With RPA@r²SCAN, we obtain for Fe4Si3Ge (Im-3m, no. 229) a formation energy referenced to the Pm-3m phases of FeSi and FeGe of 26.05 meV atom⁻¹.